DFT results

## neutral Al atom interacting with a neutral Bi atom in vacuum, lowest electronic state found, head-on collision, by centre-of-mass energy
scalar-relativistic r2SCAN results
remark: not checked against measurements
distance of closest approach r0 at E = 300 eV: 0.830 Å
distance of closest approach r0 at E = 1000 eV: 0.584 Å
distance of closest approach r0 at E = 3000 eV: 0.4043 Å

## isolated system of two neutral rhenium atoms, lowest electronic state found, head-on collision, by centre-of-mass energy
scalar-relativistic ωB97M-V results
remark: not checked against measurements; lacks spin-orbit coupling, which matters here
distance of closest approach r0 at E = 1 eV: 1.823 Å
distance of closest approach r0 at E = 3 eV: 1.734 Å
distance of closest approach r0 at E = 10 eV: 1.589 Å
distance of closest approach r0 at E = 30 eV: 1.418 Å
distance of closest approach r0 at E = 100 eV: 1.198 Å